Computed values

crystal	space group	case	functional	tensile surface stress averaged over directions [N/m]
(0 0 1)-oriented C16H12CdCl2N4O2 surface	C2/c	terminated by H over H and H	r2SCAN+rVV10	0.0
TiCrAs2	P-3m1	(10-10) surface, ending in As over Ti	r2SCAN meta-GGA	0.5
(1 1 2)-oriented Al2CoFe surface	I4/mmm	terminated by Al2CoFe over Al2CoFe	r2SCAN meta-GGA	1.7
(0001)-oriented CaSb2Zn2 surface	P-3m1	terminated by Zn over Sb	r2SCAN+rVV10	-0.1
NiIr2	Immm	(011) surface, ending in half a plane of Ni over Ir	r2SCAN meta-GGA	1.8
TaW	P4/nmm	(100) surface, ending in TaW over TaW	r2SCAN meta-GGA	2.6
(2 1 0)-oriented KPS4Sr surface	Pnma	terminated by K over S	r2SCAN+rVV10	0.1
(0001)-oriented GeSSc2 surface	R-3m	terminated by half a plane of S over Sc	r2SCAN meta-GGA	-1.4